DFT results

orthorhombic Al2CuZnPd4 [Cmmm] | r2SCAN | mean interatomic distance between zinc and its 12 nearest neighbouring atoms 2.709 Å
monoclinic ordered Pd5Zn0.5Hg0.5 [C2/m] | r2SCAN | mean interatomic distance between zinc and its 12 nearest neighbouring atoms 2.742 Å | mean interatomic distance between mercury and its 12 nearest neighbouring atoms 2.816 Å
Au6Zn2Cu [P-1] | PBEsol | mean interatomic distance between zinc and its 12 nearest neighbouring atoms 2.761 Å